At the r2SCAN level, a bismuth atom occupying a selenium lattice site (site 1 of 2) in BeZnSe2 in Pna21, no. 33 (1 in every 16 substituted) shows a total spin magnetic moment of the cell of 1 μB and a largest on-site spin moment of 0.185 μB.
At the vdW-DF2 level, a neutral potassium-site vacancy in K2Na3AuO4 in C2/m, no. 12 (calculated in a cell of 30 atoms) shows a total spin magnetic moment of the cell of 0.916 μB and a largest on-site spin moment of 0.087 μB.